{"compound": "Mg5Pt20Zn14Sn", "space_group": "I4/m", "method": "optB88-vdW", "remark": "doubtful", "density of electronic states g(E) within roughly 0.4 eV on either side of the Fermi level [states/eV per atom]": 0.231}
{"compound": "IrAl2", "space_group": "P-62m", "method": "GGA-PBEsol", "cell volume per atom [Å³/atom]": 14.4}
{"compound": "ZrReS4", "system": "substitutional Nb impurity at the Re site in a sheet, 1 in every 6 substituted", "method": "r²SCAN", "density of electronic states g(E) within roughly 0.4 eV on either side of the Fermi level [states/eV per atom]": 0.346}
{"compound": "Na5WNO4", "space_group": "Cmc21", "system": "substitutional C impurity at the N site, 1 in every 4 substituted", "method": "r²SCAN", "a-axis lattice constant [Å]": 9.822, "b-axis lattice constant [Å]": 5.802, "c-axis lattice parameter [Å]": 10.55, "average distance from the dopant site to its nearest neighbor [Å]": 1.893, "change in cell volume per atom [%]": 0.899}
{"compound": "TaNi6Ga", "space_group": "P-6m2", "system": "neutral Ni vacancy (site 1 of 2), 24-atom cell", "method": "r²SCAN", "density of electronic states g(E) within roughly 0.4 eV on either side of the Fermi level [states/eV per atom]": 0.606}
{"compound": "A15 V3Pd", "system": "substitutional Mo impurity at the vanadium site, 1 in every 24 substituted", "method": "r²SCAN", "a-axis lattice constant [Å]": 4.790, "mean dopant-site bond length (CN = 14) [Å]": 2.799, "change in cell volume per atom [%]": 0.584}
{"compound": "NiCu2Al", "space_group": "I4/mmm", "method": "r²SCAN", "cell volume per atom [Å³/atom]": 11.7}
{"compound": "YAgSSe", "space_group": "R-3m", "system": "(0001) surface plane, 10.9 Å thin film", "method": "MS1", "ionization energy [eV]": 6.22}
{"compound": "CaCu4In8", "space_group": "C2/m", "system": "neutral Cu vacancy, vs. pure elements, 26 atoms/cell", "method": "r²SCAN", "ΔEf [eV]": -0.19}
{"compound": "Rh3Cu", "space_group": "I4/mmm", "method": "GGA-PBEsol", "remark": "without LO-TO splitting", "highest phonon wavenumber at q = 0 (without LO–TO splitting) [cm^-1]": 236}
{"compound": "Ga3AlP3As", "space_group": "Pmm2", "system": "neutral As vacancy, 32-site supercell", "method": "HSE", "calculated largest Eg near the Fermi energy [eV]": 0.744, "calculated electronic gap between occupied and empty levels [eV]": 0.000}
{"compound": "ScIn3S6", "space_group": "P21/m", "system": "(010) surface plane, 3.8 Å thin film", "method": "HSE", "ionization energy [eV]": 7.12}
{"compound": "IrNi6Cu3Ag2", "space_group": "Immm", "method": "PET-OMat-S (machine-learned potential)", "enthalpy of formation [eV atom⁻¹]": 0.18}
{"compound": "PBr5", "space_group": "Pbcm", "method": "HSE", "calculated Eg [eV]": 2.71}
{"compound": "Ca3Hg2AsP3", "space_group": "Cm", "method": "LDA", "density of electronic states g(E) within roughly 0.4 eV on either side of the Fermi level [states/eV per atom]": 0.113}
{"compound": "HfIr8", "space_group": "I4/mmm", "system": "(110) surface, 11.6 Å film", "method": "r²SCAN+SOC", "density of electronic states g(E) within roughly 0.2 eV on either side of the Fermi level [states/eV per atom]": 1.195}
{"compound": "Ti6PdIn", "space_group": "Pm-3", "system": "Pt substituting for Pd, 1 in 4", "method": "MACE-MPA-0 (machine-learned potential)", "energy of substitution [eV]": -1.28}
{"compound": "V3InO6", "space_group": "R3", "method": "HSE", "remark": "doubtful", "calculated Eg [eV]": 1.82}
{"compound": "Ga6Se5S", "space_group": "Cm", "method": "LDA", "calculated Eg^dir [eV]": 0.856}
{"compound": "ReGaSi", "space_group": "P4/nmm", "system": "(110) surface plane, 11.2 Å thin film", "method": "mTASK", "work function φ [eV]": 3.82}
{"compound": "TaNbMoP3", "space_group": "Cm", "system": "(010) surface, 6.5 Å film", "method": "HSE03+SOC", "remark": "doubtful: it includes the strain energy of another functional's geometry", "surface energy [J/m^2]": 2.60}
{"compound": "Cu3Si", "space_group": "C2/m", "system": "substitutional Zn impurity at the Si site, 1 in every 8 substituted", "method": "LDA", "remark": "doubtful: it includes the strain energy of another functional's geometry", "energy of substitution [eV]": -0.29}
{"compound": "Cs2MgCrH6", "space_group": "P-3m1", "method": "HSE", "remark": "doubtful", "calculated largest Eg near the Fermi energy [eV]": 2.120}
{"compound": "Hg3Zn2Te5", "space_group": "C2", "system": "(100) surface plane, 5.0 Å thin film", "method": "r²SCAN+D3(BJ)", "ionization energy [eV]": 5.22}